Computed values

a-InGaZnO4 at a low density of 5.53 g/cm³, O atom (bonded to 2 In and 1 Ga; 3.53 Å from the defect) at an O vacancy holding one H (charge +1; as H on metal; the missing O was bonded to 3 In and 1 Zn; nearest metals In at 1.8 Å, In at 2.5 Å, In at 2.8 Å, In at 2.9 Å and Zn at 3.0 Å) | HSE06 on r²SCAN geometries (remark: such values missed their lab check; a learned potential made the glass) | ¹⁷O QCC (C_Q) 5.19 MHz